Calculated properties

formula & space group & system & functional & result \\
\hline
CaBa$_{2}$SeO$_{6}$ (1 0 0) & Fm-3m, #225 & top layer CaSeO$_{4}$, then O, from the bulk band edges & hybrid DFT (HSE06) & conduction band minimum below the vacuum level 2.19 eV \\
zinc aluminum selenide & I-4, #82 & missing aluminum atom, on the 2b lattice site at 0, 0, 0.5 & r2SCAN with HSE06 band edges & zero-phonon energy for electron capture at a centre of charge -2 0.99 eV; relaxation energy E$_{rel}$ (electron capture, initial charge -2) 0.35 eV; mean phonon energy ħω for electron capture at q = -2 31 meV; Huang–Rhys factor (lower bound) for electron capture in the -2 charge state 11.2; classical electron capture barrier for charge state -2 0.29 eV; E$_{em}$ (radiative e⁻ capture, initial charge -2) 0.64 eV \\